{"compound": "La2NiSnN", "space_group": "P21/m", "method": "r2SCAN", "colour CIELAB (L*)": 69, "colour CIELAB (a*)": 3, "colour CIELAB (b*)": 2, "colour CIELAB (C*)": 3}
{"compound": "SrCaCoO4", "space_group": "P-1", "method": "r²SCAN+U", "formation energy [eV/atom]": -2.24}